compound; case; theory; remark; effective U for charge state 0 [eV]
P replacing In near the interface of Al2O3 on In-terminated InP(001); 0.9 Å from interface 1 toward the InP bulk, top cation-terminated (001) InP/Al2O3 boundary, bonds to 2 O + 2 P; DFT-r2SCAN; "one site in one model; includes a wider rearrangement of the stack; not converged with the cell's size; a charge may be bound only by the small cell; the same calculation in HSE06 missed its lab check"; 0.89